Computed values

surface reaction Mo(NH)Br3(ads) → Mo(HBr)NBr2(ads) on Mo/N-terminated β-Mo2N(001) by rev-vdW-DF2 (remark: the program warned about an electronic state) → length of the breaking N-H bond in the transition state 3.02 angstrom, Br–H distance in the transition state, forming bond 1.44 angstrom, imaginary frequency of the transition state (magnitude, rigid slab) 105 cm^-1, net Bader charge on the adsorbate in the activated complex -0.82 e, zero-point vibrational energy correction to the forward reaction barrier -0.11 eV
CH2 on the bare (001) surface of TiSi2 in the C54 structure, coverage 0.64 per nm², intact by rev-vdW-DF2 (remark: not checked against measurements; the thin slab distorts; the surface is metastable, as it has a lower form) → adsorbate binding energy Eb (more negative = stronger binding) -4.66 eV
amorphous Ga-Zn oxide (Ga:Zn = 1:2), O atom (bonded to 1 Ga and 2 Zn; to 2 Ga and 2 Zn without the defect; 2.99 Å from the defect) at interstitial H (charge -1; as H on metal; nearest metals Zn at 1.6 Å, Zn at 1.6 Å, Zn at 2.6 Å, Zn at 2.8 Å and Zn at 3.5 Å) by r²SCAN (remark: not checked against measurements; a learned potential made the glass; usually not the lowest form at this charge; includes a lasting rearrangement of the glass; without the cell's charged background, about 0.2 eV higher per unit of positive charge; with the core hole its sign may differ) → initial-state chemical shift of the O 1s binding energy from its mean in the defect-free film -0.24 eV, O 1s BE shift (initial state only, same atom, defective minus pristine) -0.44 eV
oxidative addition reaction IrCl(CO)2 + SiH2Cl2 → Ir(SiH2Cl)Cl2(CO)2 in the gas phase by ωB97M-V//ωB97X-D3(BJ) (remark: this method missed its lab check on activation energies) → activation enthalpy at 298 K relative to the separated reactants on the singlet surface -37.9 kJ mol⁻¹